- (001)-oriented monoclinic HfO2 on amorphous SiO2, O atom (bonded to 4 Hf at 2.16 to 2.30 Å; 3.1 Å from the defect's centre; 5.2 Å into the monoclinic HfO2 from the interface) at interstitial H (charge +1; 5.6 Å into the monoclinic HfO2 from the interface) in a stack: PBEsol ΔSCF on HSE06 geometries (remark: atoms' shifts narrowly missed their lab check; one small model of the interface) XPS binding-energy shift of O 1s from the same atom's defect-free value 0.28 eV, initial-state contribution to the O 1s core-level shift relative to the same atom without the defect 0.31 eV, O 1s ΔBE, final-state part (with defect minus without, same atom) -0.03 eV